First-principles data

Ta$_{2}$MnB$_{2}$ (tantalum manganese boride) (space group P4/mbm, No. 127) was studied in r2SCAN, where its C$_{11}$ equals 501 GPa, its C$_{12}$ equals 108 GPa, its C$_{13}$ equals 157 GPa, its C$_{33}$ equals 466 GPa, its C$_{44}$ equals 247 GPa and its C$_{66}$ equals 197 GPa.

Within r2SCAN, MoAlSb (molybdenum aluminum antimonide) (space group I4mm, No. 107) is found to have a closest Al–Sb contact distance of 2.76 Å and a closest Mo–Al contact distance of 2.79 Å.

Within r2SCAN, ordered Mg$_{0.5}$Zn$_{4.5}$Ag (space group R$\bar{3}$m, No. 166) is found to have a bandwidth of hyperbolic dispersion of 0.00 eV and a mean imaginary dielectric constant ε₂ due to interband transitions at wavelengths of 800 to 2500 nm of 52.

RbNa$_{2}$LaBr$_{6}$ (rubidium sodium lanthanum bromide) (space group R3, No. 146) was studied in r²SCAN+rVV10, where its formation energy equals -2.0 eV per atom.

Na3CoCl6 (space group P-1) was studied in r²SCAN+U, where its theoretical direct band gap equals 1.23 eV.

intermetallic TiPd (space group P4/mmm, No. 123) was studied in r2SCAN, where its bulk modulus B equals 166 GPa.

Ra$_{3}$Sc$_{2}$S$_{6}$ (radium scandium sulfide) (space group I4/mmm, No. 139) was studied in r²SCAN+rVV10 shifted to the HSE06 gap, where its theoretical absorption onset relative to the band gap equals 0.92 eV, its absorption threshold for vertical transitions at α = 10 μm⁻¹ equals 3.28 eV, its direct optical absorption coefficient α at λ = 589 nm equals 0.00 per μm and its η$_{max}$ of an ideal 0.5 μm thick solar cell (direct transitions only) equals 4.6 %.

Within r2SCAN, CuRhS2 (space group R-3m) is found to have a hydrostatic pressure coefficient of the energy gap of -5.3 meV/GPa, a theoretical volume deformation potential of the band gap a$_{V}$ of 0.55 eV, a theoretical derivative of the smallest direct gap with respect to ln V of 0.50 eV and a bulk modulus (K) of 102 GPa.

CuCrSnSe$_{4}$ (copper chromium tin selenide) (space group Imma, No. 74) was studied in r2SCAN, where its B/G ratio equals 2.05, its longitudinal elastic wave velocity (v$_{l}$) equals 4.49 km s⁻¹, its v$_{t}$ equals 2.44 km s⁻¹, its Debye-averaged speed of sound equals 2.72 km s⁻¹, its Debye temperature (Θ$_{D}$) equals 289 K and its glass limit of κ$_{lat}$ equals 0.66 W/(m·K).

Within r2SCAN, Fe2Pd3Cu (space group P4/mmm) (remark: metallic, and in good metals electrons carry most of the heat) is found to have a B/G ratio of 2.96, a longitudinal elastic wave velocity (v$_{l}$) of 5.02 km s⁻¹, a v$_{t}$ of 2.42 km s⁻¹, a Debye-averaged speed of sound of 2.72 km s⁻¹, a Debye temperature (Θ$_{D}$) of 340 K and a glass limit of κ$_{lat}$ of 0.96 W/(m·K).

Within r2SCAN, Nb$_{6}$NiC$_{4}$ (niobium nickel carbide) (space group Cmcm, No. 63) is found to have a formation energy of -0.6 eV per atom.

Within r2SCAN, intermetallic ScNiSn (space group P$\bar{6}$2m, No. 189) is found to have a C$_{11}$ of 204 GPa, a C$_{12}$ of 69.9 GPa, a C$_{13}$ of 87.4 GPa, a C$_{33}$ of 147 GPa and a C$_{44}$ of 84.1 GPa.